Simulation summary

With rev-vdW-DF2, we obtain for adsorbed BH2 on Ru(10-15) (remark: this method missed its lab check) a ΔEf [BH3(g)/H2(g) reference] of -2.71 eV. Calculations on an interstitial H atom next to an interstitial H atom in HfZrO4 (Pc, #7) (polar orthorhombic phase, Hf and Zr in alternate (001) planes, charge -1, spin 1/2, about C1 symmetry, nucleus: O with 1 H at 2.02 Å, 2 Hf at 2.06 to 2.07 Å and 1 Zr at 2.25 Å, 2.25 Å from the atom with the most spin) with HSE06 hybrid DFT (remark: this charge is never the stable one) yield an isotropic hyperfine interaction with the oxygen-17 nucleus of -15.8 MHz, an anisotropic part b of the ¹⁷O hyperfine interaction (A∥ = a_iso + 2b) of -3.23 MHz, a ¹⁷O CQ of 1.45 MHz, an asymmetry parameter of the electric-field-gradient (EFG) tensor of 0.57, a N↑ − N↓ in the atom's Voronoi cell of 0.021 electrons and a PAW-sphere s spin population of the atom of 0.002 electrons. With HSE06 hybrid DFT, we obtain for N on O's site in monoclinic HfO2 (P21/c) (on the O site with 4 Hf neighbours at a mean 2.20 Å, net spin 1 μB at charge 0 and 0 μB at charge -1, in a metastable form at charge 0) (remark: one charge is never the lowest (negative U); such energies were too low in their lab check) a photon energy of vertical emission on electron capture at charge 0, if radiative of 2.97 eV and a vertical optical ionization energy, electron to the conduction band, initial charge state -1 of 5.36 eV. With harmonic transition-state theory on rev-vdW-DF2, we obtain for Cl ligand loss on Al/Rh-terminated RhAl(110) (Al(CH3CH(CH2)CH3)Cl2* → Al(CH3CH(CH2)CH3)Cl* + Cl*) (remark: this method missed its lab check on barriers; no saddle was found on the path) a lg(k_fwd/s⁻¹) at 200 °C of 12.6, a lg(k_fwd/s⁻¹) at 300 °C of 12.9, a lg(k_fwd/s⁻¹) at 400 °C of 13.1, a 300 °C reverse rate constant per site at unit coverages, log10(k/s⁻¹) of 12.4 and a log10 of the reactive sticking coefficient at 300 °C of 0.0. Calculations on parallel-stacked bilayer WS2 along the AbA BcB → AbA CaC sliding path (4 GPa pressure applied perpendicular to the layers, first letter is the lowest site, anion sites in capitals) with optB86b-vdW (remark: not checked against measurements; sensitive to the choice of valence shells) yield a shear-type domain boundary energy (Frenkel-Kontorova) of 1.537 eV/nm, a tensile domain wall energy γDW from the Frenkel-Kontorova model of 2.442 eV/nm and a tensile domain wall width (Frenkel-Kontorova model) of 4.30 nm. Calculations on Co replacing Ti in Ti2AlN (P6_3/mmc, #194) with RPBE on r²SCAN geometries yield a μ(Co) of 1.18 μB. With r2SCAN meta-GGA, we obtain for an In atom (bonded to 6 O; 3.81 Å from the defect) at interstitial H (charge -1; as H on metal; nearest metals In at 2.0 Å, In at 2.0 Å, Zn at 2.4 Å, Zn at 2.8 Å and In at 3.6 Å) in a-In–Ga–Zn–O with cation ratio In:Ga:Zn = 5:1:3 (remark: such values missed their lab check, which had only other elements; a learned potential made the glass; usually not the lowest form at this charge) a ¹¹⁵In NMR quadrupolar coupling parameter C_Q of -133 MHz and an EFG tensor asymmetry of 0.56. Calculations on one N2 molecule in amorphous Al2O3 (at one cell's bottleneck, in a ring of 5 Al and 5 O atoms, centred 1.66 Å from the nearest atom of the undisturbed glass, closest contact N to Al 2.02 Å) with rev-vdW-DF2 on r²SCAN+rVV10 geometries (remark: not checked against measurements; a learned potential made the glass; bonds of the glass change; for the intact gas, which may also react with the glass; the gas is partly an ion, which semilocal DFT favours; a lower path may be missing) yield a permeation energy barrier ΔE_perm (top of the easiest pathway through the glass, with the free gas as zero) of 5.02 eV and a percolation barrier for diffusion through the glass, measured from the deepest site of 4.11 eV. With PBEsol (partly with r²SCAN force constants) + T-matrix and Boltzmann transport, we obtain for Cl replacing O in β-Ga2O3 (3-coordinated O site shared by two Ga octahedra, 1×10²⁰ defects per cm³ with charge +1, phonon scattering by electrons and holes omitted, orientational average) (remark: the same calculation in r2SCAN missed its lab check on dopants that give free carriers) a phonon thermal conductivity at 300 K with the defect's mass mismatch but unchanged force constants of 16.7 W m-1 K-1. With HSE06 on r²SCAN geometries (VASP), we obtain for C on Ga's site at the antiphase boundary on (110) in GaAs (F-43m) (after sliding sideways from the ideal structure, charge +1) (remark: not checked against measurements; the reference site may not be converged) an E_seg at the site nearest the fault plane, negative for binding of -0.822 eV. Calculations on an MFM capacitor of tetragonal (P4mm) KNbO3 (001) with its Co-terminated CoAl(001) top and bottom electrodes shorted (thickness 17 cation planes, terminated by NbO2, CoAl in the CsCl structure strained to match the ferroelectric, abrupt junctions, single-domain state) with PBEsol on r²SCAN+rVV10 geometries (remark: the same calculation in HSE06 missed its lab check; sensitive to the k-mesh; carriers spilled into the film in r2SCAN+rVV10, so barriers and fields reflect a pinned band edge, not the interface) yield an n-type Schottky barrier with polarisation pointing away from the interface of 0.33 eV, an electron Schottky barrier height with polarization pointing toward the interface of -0.38 eV, a hole Schottky barrier height with polarization pointing away from the interface of 1.22 eV and a hole barrier Φh at the interface with positive bound polarization charge of 1.92 eV. Calculations on oxygen interstitial at the asymmetric Σ33 grain boundary (-2 -13 5)/(-3 -3 2) in body-centered cubic molybdenum, 33.6° misorientation (number 2 of 90 candidate sites, most stable first, ranked by a machine-learned force field, solute areal density 0.72 nm⁻²) with DFT (PBEsol) (remark: not checked against measurements) yield a segregation energy relative to the most stable bulk Mo site (negative = bound) of -2.56 eV. Calculations on the gas-phase reaction Cu(dmap)2 → Cu(CH3N(CH3)CH2CHO)(dmap) + CH3 (dmap: 1-dimethylamino-2-propoxide) with PBE0-D3(BJ) (remark: not checked against measurements; a species has a lower, rearranged form) yield an enthalpy change for the reaction at 298 K of 288.8 kJ mol⁻¹ and a ΔrS(298 K, 1 bar) of 197 J/(mol K). With r²SCAN+rVV10, we obtain for perovskite-phase SrTiO3 with 1 magnesium and 2 tantalum co-substituted for titanium in every 4 formula units (lowest-energy arrangement identified, zero stress, space group P-1) (remark: not checked against measurements; its symmetry isn't settled) a theoretical energy band gap of 2.13 eV. Calculations on a C atom (bonded to 2 H and 2 C; C-C 1.52 Å) of intact adsorbed BuPO3H2 on dried a-SiO2 with strained, exposed Si atoms and 1.4 free OH groups per nm² (at a coverage of 0.69/nm²) with HSE06 ΔSCF on r²SCAN+rVV10 geometries (remark: not checked against measurements; one small patch, and a learned potential made the glass; the surface is metastable, as it has a lower form; at best metastable, as a reacted form is lower) yield a core-level C 1s binding-energy shift (relative to C bonded to 2 H and 2 C in gaseous BuPO3H2, 1.52 and 1.52 Å from its heavy neighbours) of 0.47 eV. Calculations on one H2O molecule in amorphous SiOₓ with x = 1.5 (modelled as Si44O66) (at one cell's bottleneck, in a ring of 7 Si and 5 O atoms, centred 2.29 Å from the nearest atom of the undisturbed glass, closest contact H to O 1.67 Å) with r²SCAN+rVV10 (remark: not checked against measurements; the glass is a bond-switching model) yield a permeation energy barrier ΔE_perm (top of the easiest pathway through the glass, with the free gas as zero) of 0.22 eV, a percolation barrier for diffusion through the glass, measured from the deepest site of 0.89 eV and a zero-point contribution to the permeation barrier of 0.11 eV.